Computed values

| Crystal | Space group | Case | Method | Calculated smallest direct gap [eV] |
|---|---|---|---|---|
| lanthanum tantalate | P2/c | uniaxial [001] strain of +1%, laterally clamped | WC | 4.081 |
| CaMgNF | I-4m2 | - | mBJ | 2.822 |